DFT results

ΔSCF with r2SCAN run on hBN containing C_B defects at (-2,0) and (0,0) and C_N defects at (-1,-1) and (0,-1) finished: E_triplet − EGS = 1.21 eV